According to HSE06, BaGeO3 (P212121) has a calculated smallest direct gap of 5.571 eV.